First-principles data

Formula & Space group & Functional & Result \\
\hline
monoclinic CsICl6 & No. 15 & r2SCAN+rVV10 & slope of Eg versus pressure -79.9 meV/GPa; calculated derivative of the band gap with respect to ln V 1.11 eV; calculated derivative of the smallest direct gap with respect to ln V 0.75 eV; inverse volume compressibility 13.8 GPa \\
CsH5P2O6 & C2/c & r2SCAN meta-GGA & slope of Eg versus pressure 256 meV/GPa; calculated derivative of the band gap with respect to ln V -2.39 eV; calculated derivative of the smallest direct gap with respect to ln V -2.33 eV; inverse volume compressibility 9.3 GPa \\
RbAs2S4 & P-1 & r2SCAN+rVV10 & slope of Eg versus pressure -274 meV/GPa; calculated derivative of the band gap with respect to ln V 3.76 eV; calculated derivative of the smallest direct gap with respect to ln V 1.63 eV; inverse volume compressibility 13.7 GPa \\
GdOF & R-3m & r2SCAN meta-GGA & slope of Eg versus pressure 19.1 meV/GPa; calculated derivative of the band gap with respect to ln V -2.68 eV; calculated derivative of the smallest direct gap with respect to ln V -2.68 eV; d(log moment)/d(log volume) 0.02; inverse volume compressibility 140 GPa \\